First-principles data

Mg2PbSiAs4 (I-4) by DFT-PBEsol → bulk modulus K 53 GPa